At the DFT (PBEsol) level, Al<sub>4</sub>SbP<sub>3</sub> (P-43m, No. 215) shows an aggregate shear-wave velocity V<sub>S</sub> of 3.663 km/s and a Debye temperature Θ<sub>D</sub> from the average sound velocity of 430.6 K. At the DFT (PBEsol) level, CrLi<sub>2</sub>NaO<sub>4</sub> (I-42m, No. 121) shows an aggregate shear-wave velocity V<sub>S</sub> of 2.949 km/s and a Debye temperature Θ<sub>D</sub> from the average sound velocity of 439.8 K. According to Stillinger-Weber (force field), Zn4SeSTe2 (No. 82) has an aggregate shear-wave velocity V<sub>S</sub> of 2.524 km/s and a Debye temperature Θ<sub>D</sub> from the average sound velocity of 288.4 K. At the DFT (PBEsol) level, Y3Co2Ni (P4/mmm) shows an aggregate shear-wave velocity V<sub>S</sub> of 2.493 km/s and a Debye temperature Θ<sub>D</sub> from the average sound velocity of 315.8 K. According to PET-OMat-S (machine-learned potential), V<sub>2</sub>NiMnO<sub>7</sub> (C2, No. 5) (remark: not the ground state) has an aggregate shear-wave velocity V<sub>S</sub> of 3.134 km/s and a Debye temperature Θ<sub>D</sub> from the average sound velocity of 448.8 K. According to PET-OMat-S (machine-learned potential), SnGe<sub>5</sub>Se<sub>3</sub>TeS<sub>2</sub> (Cm, No. 8) has an aggregate shear-wave velocity V<sub>S</sub> of 1.819 km/s and a Debye temperature Θ<sub>D</sub> from the average sound velocity of 206.8 K. According to PET-OMAD-S (machine-learned potential), Mo<sub>5</sub>Nb<sub>2</sub>Ti (I4/mmm, No. 139) has an aggregate shear-wave velocity V<sub>S</sub> of 2.494 km/s and a Debye temperature Θ<sub>D</sub> from the average sound velocity of 333.8 K. According to PET-MAD-S 1.6 (machine-learned potential), MgSr<sub>6</sub>Ba<sub>2</sub> (Immm, No. 71) has an aggregate shear-wave velocity V<sub>S</sub> of 1.525 km/s and a Debye temperature Θ<sub>D</sub> from the average sound velocity of 134.9 K. At the SevenNet-0 (machine-learned potential) level, Cu<sub>4</sub>AgLi<sub>3</sub>Ba<sub>4</sub>As<sub>8</sub> (I-42m, No. 121) shows an aggregate shear-wave velocity V<sub>S</sub> of 1.944 km/s and a Debye temperature Θ<sub>D</sub> from the average sound velocity of 233.8 K. At the PET-MAD-S 1.6 (machine-learned potential) level, Al<sub>6</sub>Ti<sub>4</sub>WMo (Cm, No. 8) (remark: doubtful: it relaxed to a cell whose proportions differ from the given one's by over 8%) shows an aggregate shear-wave velocity V<sub>S</sub> of 3.349 km/s and a Debye temperature Θ<sub>D</sub> from the average sound velocity of 443.8 K. At the DFT (PBEsol) level, NiPd<sub>4</sub>Fe<sub>4</sub> (I4/mmm, No. 139) shows an aggregate shear-wave velocity V<sub>S</sub> of 2.283 km/s and a Debye temperature Θ<sub>D</sub> from the average sound velocity of 327.0 K. At the PET-OMat-S (machine-learned potential) level, Hg<sub>3</sub>BeTeS<sub>3</sub> (Amm2, No. 38) shows an aggregate shear-wave velocity V<sub>S</sub> of 1.704 km/s and a Debye temperature Θ<sub>D</sub> from the average sound velocity of 192.7 K.